With transition-state theory on r2SCAN+rVV10, we obtain for the etch step (*NH)2(*O)SiF + HF(g) + NH3(g) → (*NH)(*O)SiF2 + *NH2 + NH3(g) (HF breaking the Si-N back bond, with NH3 as the proton's relay) on a-Si$_2$N$_2$O slab carrying 1.7 NH$_2$, 3.4 OH and 3.4 NH per nm² of surface (at the Si that starts bonded to F at 1.59, O at 1.64, N at 1.69 and N at 1.71 Å, whose 1.71 Å bond breaks, 1.18 nm² cell) (remark: this method missed its lab check on barriers; a higher saddle may lie on the way; a proton is already shared or passed in the adsorbed state; its edge-sharing tetrahedra may be unusually reactive; one patch of a glass that a learned potential made; one site of one small amorphous model; the surface is metastable, as it has a lower form) a log₁₀[k(25 °C)/s⁻¹] for reaction from the adsorbed complex of 0.1, a log₁₀[k(250 °C)/s⁻¹] for reaction from the adsorbed complex of 5.2 and a log₁₀[k(600 °C)/s⁻¹] for reaction from the adsorbed complex of 7.8. Calculations on Mg on C's site next to N on C's site in C (space group Fd-3m) (charge +1, spin 1, about C3v symmetry, nucleus: Mg with 1 N at 1.80 Å and 11 C at 1.87 to 2.55 Å, part of the defect, 1.87 Å from the atom with the most spin) with HSE06 hybrid DFT (remark: the isotropic part lacks core polarization) yield a ²⁵Mg A-tensor eigenvalue closest to zero of 11.2 MHz, a ²⁵Mg A-tensor eigenvalue ranked second by absolute value of 11.2 MHz and a ²⁵Mg HFC principal component A$_{ii}$ (largest in magnitude) of 22.3 MHz.